Calculated properties

At the PET-MAD-S 1.6 (machine-learned potential) level, MgCdZnSe3 in Imm2 shows a frequency of the lowest Γ-point optical mode (negative values denote imaginary frequencies) of 48.25 cm-1, a lattice thermal conductivity (κxx + κyy + κzz)/3 at room temperature of 7.735 W/(m K) and a directionally averaged lattice thermal conductivity at room temperature without isotope scattering of 8.042 W/(m K). At the PET-MAD-S 1.6 (machine-learned potential) level, ordered Zr0.5Ti0.5NbSi in P4mm shows an E_f of -0.67 eV/atom. According to HSE12, lead selenide in P6_3mc has a calculated energy gap of 0.53 eV. When PbSe (cubic, Fm-3m) is measured, the band gap is 0.28 eV (298 K). According to WC, fluorite-type cobalt disilicide in Fm-3m (+2% biaxial strain in the (001) plane, other dimensions held) has a DOS within ~0.2 eV of EF of 0.363 states/eV per atom and an average band velocity magnitude at EF of 7.190 10⁵ m/s.